Computed values

formula  space group  functional  CIE 1976 lightness  a* coordinate in CIELAB color space  yellowness (b*)  CIELAB chroma
Sr2MgAg3  Cm  DFT (r2SCAN)  87  -2  3  4
In1 Mg6 Pd1  P4/mmm  DFT (r2SCAN)  91  0.00  0.00  0.00
Co4 Si6 Y1  I-42m  DFT (r2SCAN)  74  -1  -2  2
As2 B1 Ni8  C2/m  DFT (r2SCAN)  77  0.00  4  4
La2 Se4 Sr1 Y1  P2/m  r2SCAN+rVV10  54  2  36  36
ScPd5S  P4/mmm  DFT (r2SCAN)  78  4  6  7
Ca2Ag3GaGe4  P-4m2  DFT (r2SCAN)  76  1  -3  3
Co2 Ge1 Si1  P21  DFT (r2SCAN)  74  1  11  11
V3Te4  C2/m  DFT (r2SCAN)  66  -1  -3  3
Sc4NiRh2Zn  R-3m  DFT (r2SCAN)  67  8  6  10
Ni1 Pd5 Se8  F-43m  DFT (r2SCAN)  79  9  3  10
Y3Pd4Si4  Immm  DFT (r2SCAN)  74  1  0.00  1
Ca3Tl2Pb  Cmmm  DFT (r2SCAN)  85  3  18  18
Sc5Ir4Ga  P4/mmm  DFT (r2SCAN)  77  4  14  15
Au2 La1 Zn3  P6/mmm  DFT (r2SCAN)  84  -5  12  13
Bi5 Ca2 In1  Cmmm  r2SCAN+rVV10  90  0.00  7  7